Ga4SnS7 [Pc, monoclinic] by r2SCAN+rVV10 => mass per unit volume 3.76 g cm⁻³, energy relative to competing phases -8 meV atom⁻¹, cohesion energy 3.85 eV atom⁻¹ [experimental value: density 3.757 g/cm³ (monoclinic, calculated from X-ray cell)]
O3-NaTiO2 [R-3m, rhombohedral] by r2SCAN, with faces that a learned potential relaxed and DFT didn't => 5 nm particle formation energy from slabs optimized with a machine learning potential rather than DFT -2.615 eV atom⁻¹
Be35IrO36 [P3m1, trigonal] by DFT-r2SCAN => bulk modulus K 220 GPa
SrLaAgS3 [Pnma, orthorhombic] by DFT-r2SCAN => bulk modulus K 62 GPa
Nb4AlC3 [P6_3/mmc, hexagonal] by DFT-r2SCAN => ⟨γ⟩_Wulff 2.31 J m⁻², Wulff area fraction of the main facet family 45 %, particle flatness (Wulff model) 1, elongation of the Wulff shape 1.17, Wulff shape sphericity Ψ 0.93, ΔE_f (5 nm particle) -0.409 eV atom⁻¹
Pd4Cu3Ga2 [P-3m1] by DFT-r2SCAN => shear modulus G 53 GPa, E-modulus 144 GPa
Cs2BaP2O7(100) surface [P2_1/c, monoclinic] by r2SCAN+rVV10 => χ (semilocal DFT) 0.07 eV, ionisation energy I at the semilocal level 5.54 eV
MnFe4 [Fmmm] by DFT-r2SCAN => formation enthalpy 0.09 eV atom⁻¹
Sr6Cd5 [Immm], (001) surface by DFT-r2SCAN => r2SCAN E_ads(NH3, molecular) -0.69 eV
Tm2Ni2In [Cmmm] by DFT-r2SCAN => V/N 19.4 Å³ per atom
SrCd4Sn2 [Cmmm] by DFT-r2SCAN => total magnetic moment per atom 0.00 μB/atom
Zr3SiO8(112) surface [I-42m, tetragonal], against: GaAs by HSE06, as a correction to r2SCAN (remark: from the mean of two faces 1.0 eV apart) => E_vac − E_VBM (HSE06) 8.64 eV, HSE06 electron affinity 2.98 eV